{"compound": "SrIr2B2 (strontium iridium boride)", "space_group": "Fddd", "method": "r2SCAN", "mass per unit volume [g/cm3]": 10.72, "energy relative to competing phases [meV/atom]": -97, "atomisation energy per atom [eV/atom]": 6.41, "DOS(EF) [per eV per atom]": 0.17}
{"compound": "BaGa4O7 (barium gallium oxide)", "space_group": "C2/c", "method": "r2SCAN", "mass per unit volume [g/cm3]": 4.87, "energy relative to competing phases [meV/atom]": 23, "atomisation energy per atom [eV/atom]": 5.07}
{"compound": "Fe4AlSi3 (iron aluminum silicide)", "space_group": "P4/mmm", "method": "PBEsol", "mass per unit volume [g/cm3]": 6.68, "energy relative to competing phases [meV/atom]": -4, "DOS(EF) [per eV per atom]": 0.41}
{"compound": "In-Sn compound In6Sn7", "space_group": "R-3m", "method": "r²SCAN+rVV10", "mass per unit volume [g/cm3]": 6.91, "energy relative to competing phases [meV/atom]": 146, "atomisation energy per atom [eV/atom]": 2.94, "DOS(EF) [per eV per atom]": 0.43}
{"compound": "BaAg2GeS4", "space_group": "I-42m", "method": "r2SCAN", "mass per unit volume [g/cm3]": 4.85, "energy relative to competing phases [meV/atom]": -33, "atomisation energy per atom [eV/atom]": 3.85, "measured": "density = 4.93 g/cm³ (tetragonal, calculated from X-ray cell)"}
{"compound": "V15P64S", "space_group": "C2", "method": "r2SCAN", "mass per unit volume [g/cm3]": 3.43, "energy relative to competing phases [meV/atom]": 43, "atomisation energy per atom [eV/atom]": 4.00}
{"compound": "CsTmHgS3 (cesium thulium mercury sulfide)", "space_group": "Cmcm", "method": "r²SCAN+rVV10", "mass per unit volume [g/cm3]": 6.03, "energy relative to competing phases [meV/atom]": 21}
{"compound": "CoAu2O5 (cobalt gold oxide)", "space_group": "C2", "method": "r2SCAN", "mass per unit volume [g/cm3]": 8.95, "atomisation energy per atom [eV/atom]": 3.54}
{"compound": "Ag2CdSiO4", "space_group": "P1", "system": "spin-restricted", "method": "r2SCAN", "mass per unit volume [g/cm3]": 6.46, "atomisation energy per atom [eV/atom]": 4.33}
{"compound": "CeHgV2O8 (cerium mercury vanadium oxide)", "space_group": "I-4m2", "method": "r2SCAN", "mass per unit volume [g/cm3]": 5.75, "energy relative to competing phases [meV/atom]": 2, "atomisation energy per atom [eV/atom]": 5.51}
{"compound": "spinel magnesium scandium selenide", "space_group": "Fd-3m", "method": "r2SCAN", "mass per unit volume [g/cm3]": 4.09, "energy relative to competing phases [meV/atom]": -6, "atomisation energy per atom [eV/atom]": 4.67}
{"compound": "Rb2Ca(CO3)2", "space_group": "R-3m", "method": "r²SCAN+rVV10", "mass per unit volume [g/cm3]": 3.51, "energy relative to competing phases [meV/atom]": -23, "atomisation energy per atom [eV/atom]": 5.51}